Formula; Space group; Theory; Br 4p orbital occupancy per atom; Centroid of the occupied Br 4p PDOS (E_VBM = 0) [eV]
Rb2KCrBr6; P2_1/c, No. 14; r2SCAN+U+rVV10; 5.6; -1.13